First-principles data

According to r2SCAN+rVV10, Sn(IO$_3$)$_4$ in P-1 has a shear elastic modulus of 20 GPa and a tensile modulus of 52 GPa.